First-principles data

Compound & Space group & Case & Theory & Remark & Result \\
\hline
YRu3AlSb & P-6m2 & - & vdW-DF-C09 & - & spin polarization around the Fermi energy -2.16 %; largest single-site spin moment (m_max) 0.122 μ_B \\
CdCoF5 & Immm & +2.4% shear strain between [010] and [001] & DFT (PBEsol) & doubtful: two programs disagree under PBEsol & spin polarization around the Fermi energy -86.25 % \\
Nd2MnO4 & I4/mmm & at the lattice parameters of Nd2CuO4 & DFT (PBEsol) & - & spin polarization around the Fermi energy 69.35 % \\
Ce2Ir3PdSi4 & P-4m2 & - & DFT (PBEsol) & - & spin polarization around the Fermi energy 11.67 %; largest single-site spin moment (m_max) 0.278 μ_B \\
Mn3AlTe6 & Pm & under 3 GPa pressure & DFT (PBEsol) & doubtful & spin polarization around the Fermi energy -10.08 % \\
Mn2CoS2O4 & Cm & [010] axis strained uniaxially by +0.8% & rVV10 & doubtful & spin polarization around the Fermi energy 87.33 % \\
V3TeSe5 & Cm & at the lattice parameters of Ta3TeSe5 & HSE06+D3(BJ) & - & spin polarization around the Fermi energy 25.50 %; largest single-site spin moment (m_max) 1.699 μ_B \\
RuAg2Cu3 & P3m1 & - & WC & doubtful & spin polarization around the Fermi energy 0.63 % \\
MnCo3Ga2 & P-3m1 & - & DFT (r2SCAN) & doubtful & spin polarization around the Fermi energy 18.90 % \\
Co3Al2 & P4/mmm & - & DFT (r2SCAN) & doubtful & spin polarization around the Fermi energy -37.25 % \\
MoSn2S2Se4 & C2/m & - & DFT-LDA & doubtful & spin polarization around the Fermi energy 35.37 % \\
MnRu5Si4 & P4/mmm & - & hybrid DFT (HSE06) & not the ground state; doubtful & spin polarization around the Fermi energy 26.94 % \\